Calculated properties

Formula, Symmetry, Method, Remark, Average electron effective mass [m_0]
trigonal TiSiC2, No. 156, WC, doubtful, 0.28